1. Y2PaRu2 (C2/c): isotropic Eliashberg theory in PBEsol superconducting transition temperature from isotropic Eliashberg theory 12.8 K
2. Nb3 S4 (No. 176), spin-orbit: if heavy: isotropic Eliashberg theory in r2SCAN superconducting transition temperature from isotropic Eliashberg theory 7.5 K [experiment: superconducting temperature = 4 K (single crystal)]
3. Al8 Ge1 Ni1 (No. 123), spin-orbit: if heavy: isotropic Eliashberg theory in r2SCAN superconducting transition temperature from isotropic Eliashberg theory 1.2 K
4. B6 Mg5 O2 (No. 166), spin-orbit: if heavy: isotropic Eliashberg theory in r2SCAN superconducting transition temperature from isotropic Eliashberg theory 12.0 K
5. B2 C1 Pm1 Pt2 (No. 139): isotropic Eliashberg theory in r2SCAN superconducting transition temperature from isotropic Eliashberg theory 1.1 K
6. Ti3Nb2C3N2 (P-3m1): isotropic Eliashberg theory in r2SCAN superconducting transition temperature from isotropic Eliashberg theory 11.1 K
7. Be1 Cu1 Si1 (No. 216), spin-orbit: if heavy: isotropic Eliashberg theory in r2SCAN superconducting transition temperature from isotropic Eliashberg theory 3.5 K
8. ScNb4C4N (P3m1): isotropic Eliashberg theory in r2SCAN superconducting transition temperature from isotropic Eliashberg theory 16.0 K
9. C1 N1 Ta1 Ti1 (No. 123), spin-orbit: if heavy: Eliashberg theory (on r2SCAN's linear response, with PBEsol's spin-orbit correction) superconducting transition temperature from isotropic Eliashberg theory 13.4 K, anisotropic Eliashberg T$_{c}$ (r2SCAN, with any spin-orbit correction) 13.9 K, electron-phonon coupling constant 0.92, logarithmic average phonon frequency ω$_{log}$ in r2SCAN, including any spin-orbit correction 24.5 meV, linear specific heat coefficient γ$_{el}$ (r2SCAN, incl. any SOC correction) 6.56 mJ/(mol K²), London magnetic penetration depth of the defect-free crystal (r2SCAN plus any SOC correction) 36 nm
10. PdPtTe2 (P-3m1), spin-orbit: if heavy: Eliashberg theory (on r2SCAN's linear response, with PBEsol's spin-orbit correction) superconducting transition temperature from isotropic Eliashberg theory 3.2 K, anisotropic Eliashberg T$_{c}$ (r2SCAN, with any spin-orbit correction) 3.3 K, electron-phonon coupling constant 0.79, logarithmic average phonon frequency ω$_{log}$ in r2SCAN, including any spin-orbit correction 8.1 meV, linear specific heat coefficient γ$_{el}$ (r2SCAN, incl. any SOC correction) 8.36 mJ/(mol K²), London magnetic penetration depth of the defect-free crystal (r2SCAN plus any SOC correction) 54 nm
11. B2 C2 Nb3 (No. 166), spin-orbit: if heavy: isotropic Eliashberg theory in r2SCAN superconducting transition temperature from isotropic Eliashberg theory 4.4 K
12. Pt1 Si3 Th1 (No. 107), spin-orbit: if heavy: Eliashberg theory (on r2SCAN's linear response, with PBEsol's spin-orbit correction) superconducting transition temperature from isotropic Eliashberg theory 2.8 K, anisotropic Eliashberg T$_{c}$ (r2SCAN, with any spin-orbit correction) 3.1 K, electron-phonon coupling constant 0.62, logarithmic average phonon frequency ω$_{log}$ in r2SCAN, including any spin-orbit correction 15.6 meV, linear specific heat coefficient γ$_{el}$ (r2SCAN, incl. any SOC correction) 6.34 mJ/(mol K²), London magnetic penetration depth of the defect-free crystal (r2SCAN plus any SOC correction) 56 nm